First-principles data

Formula; System; Theory; Remark; IR intensity per cell with the field normal to the surface [km/mol]
β-Si3N4(0001) with 6.0 NH2 and 6.0 NH per nm²; band of the antisymmetric Mo-C stretch of C bonded to Mo and O (3 modes per cell) at the reacting site after the step Mo(CO)6 → Mo(CO)5* + CO, 1.5 nm² cell; rev-vdW-DF2; "not checked against measurements; the product may have lower forms; less sure, as it couples to atoms that were held"; 3.2
Si(111) slab with H atoms on the remaining surface sites; band of the antisymmetric B-H stretch of BH3 bonded to Si (one mode per cell) at the reacting site after the step B2H6(g) → BH3* + BH3(g) (at two neighbouring top atoms (bare Si and bare Si)), 1.2 nm² cell; rev-vdW-DF2; "not checked against measurements; the product may have lower forms"; 2.1
α-cristobalite SiO2(101) with 4.9 single silanols per nm²; band of the O-H stretch of hydrogen-bonded OH bonded to Si (one mode per cell) at the reacting site after the step O-HfBr3* + H2S → O-HfBr2(SH)* + HBr (earlier: HfBr4 binds at O-H and loses Br as HBr), 1.6 nm² cell; r²SCAN+rVV10; "not checked against measurements; the product may have lower forms"; 220
pristine Ru(0001) slab; "band of the rock of CH3 bonded to N (the 2nd highest in wavenumber of 3 such; one mode per cell) at the reacting site before the step NMe2* → NMe* + CH3* (earlier: NMe2 is adsorbed alone), 1.0 nm² cell"; DFT-PBEsol; not checked against measurements; 0.0
hydroxylated (-111) face of monoclinic-phase HfO2 with singly coordinated OH at 2.3 nm⁻² and bridging OH at 2.3 nm⁻²; band of the Hf-O stretch of OH bonded to Hf (one mode per cell) at the reacting site after the step O-H* + RuCp2 → O-Ru(C5H5)* + CpH, 1.3 nm² cell; rev-vdW-DF2; "not checked against measurements; the product may have lower forms; less sure, as it couples to atoms that were held"; 20
hydroxylated hexagonal La2O3(0001), with 10.0 OH per nm²; band of the O-H stretch of hydrogen-bonded OH bonded to Hf and two La (one mode per cell) at the reacting site before the step O-H* + O-HfCl3* → (O)2HfCl2* + HCl (earlier: HfCl4 binds at O-H and loses Cl as HCl), 1.2 nm² cell; rev-vdW-DF2; "not checked against measurements; one of several forms of this termination"; 0.4
hydroxylated α-Al2O3(0001), with 15.3 bridging OH per nm²; band of the antisymmetric deformation of CH3 bonded to Si (6 modes per cell) at the reacting site before the step O-SiMe3* + TiCl4 → O-TiCl3* + SiMe3Cl (earlier: SiMe3(NMe2) binds at O-H and loses NMe2 as HNMe2), 1.4 nm² cell; rev-vdW-DF2; not checked against measurements; 8.7
pristine Mo(110) slab; "band of the rock of CH3 bonded to Mo and Si (the 2nd highest in wavenumber of 3 such; 2 modes per cell) at the reacting site after the step SiHMe3 → SiMe3* + H*, 1.1 nm² cell"; rev-vdW-DF2; "not checked against measurements; the product may have lower forms"; 0.1